transition-state theory on optB88-vdW//r2SCAN+rVV10 run on amorphous SiO2 with 4.1 OH per nm², carrying the product of O-H* + MoCp2H2 → O-MoH(C5H5)2* + H2, reaction MoH(C5H5)2* + H2 → MoH2(C5H5)2* + H* (with that H on an atom that held the fragment), 1.45 nm² cell, gas at 10 Pa (remark: not checked against measurements; a by-product's leaving isn't counted; a product has no bond to the surface, and might desorb; an approximate top, which may be no true saddle; one patch of a glass that a learned potential made; other bonds change too; the precursor's own reaction is doubtful; the product can fall back, so it assumes a further step that takes 1 s; the slab has a lower form) finished: log10 of the net rate per site in s⁻¹ at 150 °C, ignoring competing reactions = -10.5, log10 of the net rate per site in s⁻¹ at 250 °C, ignoring competing reactions = -10.4, log10 of the net rate per site in s⁻¹ at 350 °C, ignoring competing reactions = -10.5, log10 of the net rate per site in s⁻¹ at 450 °C, ignoring competing reactions = -10.5
transition-state theory on optB88-vdW//r2SCAN+rVV10 run on bare TiN(100) surface, reaction [CH3O]* + Ru(EtCp)2 → EtCp* + [CH3O]Ru(EtCp) (Ru(EtCp)2 = bis(ethylcyclopentadienyl)ruthenium) at a full inhibitor layer of trimethoxy(phenyl)silane (bound by SiPh(OMe)3 → SiC8H11O2* + CH3O*; 1.1 per nm²), at a gas pressure of 10 Pa, in a 1.78 nm² simulation cell (remark: not checked against measurements; no saddle was found; the products lie above the transition state; with estimated vibrations) finished: log10 of the net rate per site in s⁻¹ at 150 °C, ignoring competing reactions = -36.4, log10 of the net rate per site in s⁻¹ at 250 °C, ignoring competing reactions = -28.9, log10 of the net rate per site in s⁻¹ at 350 °C, ignoring competing reactions = -23.7